compound  system  theory  remark  result
melt-quenched amorphous InGaZnO4 (quench rate 270 K/ps)  In atom (bonded to 5 O; to 4 O without the defect; 2.86 Å from the defect) at interstitial H (charge -1; as a hydroxyl; nearest metals Ga at 2.3 Å, Ga at 2.6 Å, In at 2.9 Å, Ga at 2.9 Å and Zn at 3.0 Å)  r2SCAN meta-GGA  such values missed their lab check, which had only other elements; a learned potential made the glass; metals trap two of the electrons, and in HSE06 such forms are almost never as stable as charge +1; includes a lasting rearrangement of the glass  QCC C_Q for In-115 194 MHz; η (EFG) 0.72
amorphous indium gallium zinc oxide with an atomic ratio of In:Ga:Zn = 2:1:1  In atom (bonded to 5 O; 3.18 Å from the defect) at an O vacancy (charge +2; the missing O was bonded to 2 In and 2 Zn; nearest metals Zn at 2.2 Å, Zn at 2.4 Å, In at 2.5 Å, In at 2.7 Å and Ga at 2.9 Å)  r2SCAN meta-GGA  such values missed their lab check, which had only other elements; a learned potential made the glass; includes a lasting rearrangement of the glass; the sign means little, as η is near 1  QCC C_Q for In-115 267 MHz; η (EFG) 0.97
amorphous indium gallium oxide with an atomic In:Ga ratio of 1:1  In atom (bonded to 5 O at 2.04 to 2.21 Å), defect-free, quenched sample 1  HSE06 on r2SCAN geometries  such values missed their lab check, which had only other elements; a learned potential made the glass  QCC C_Q for In-115 -160 MHz
In2O3 (amorphous)  In atom (bonded to 6 O at 2.07 to 2.42 Å), defect-free, quenched sample 4  LAK on r2SCAN geometries  such values missed their lab check, which had only other elements; a learned potential made the glass  QCC C_Q for In-115 138 MHz
amorphous indium gallium zinc oxide with an atomic ratio of In:Ga:Zn = 10:1:1  In atom (with a share of the trapped electrons; neighbours O at 2.12, 2.16, 2.18, 2.25 and 2.48 Å; nearest metal In at 2.74 Å; 5.03 Å from the defect) at interstitial H (charge -1; as a hydroxyl; nearest metals In at 2.6 Å, Zn at 2.6 Å, In at 2.7 Å, In at 2.8 Å and Zn at 2.9 Å)  LAK on r2SCAN geometries  such values missed their lab check, which had only other elements; a learned potential made the glass; it may ionize in a larger cell; metals trap two of the electrons, and in HSE06 such forms are almost never as stable as charge +1  QCC C_Q for In-115 -193 MHz; η (EFG) 0.71
amorphous In-Ga-Zn oxide (In:Ga:Zn = 4:1:1)  In atom (bonded to 6 O; 3.72 Å from the defect) at interstitial H (charge -1; as H on metal; nearest metals Zn at 1.7 Å, In at 2.3 Å, In at 2.4 Å, In at 2.5 Å and In at 3.0 Å)  HSE06 on r2SCAN geometries  such values missed their lab check, which had only other elements; a learned potential made the glass; usually not the lowest form at this charge; includes a lasting rearrangement of the glass; the sign means little, as η is near 1  QCC C_Q for In-115 -111 MHz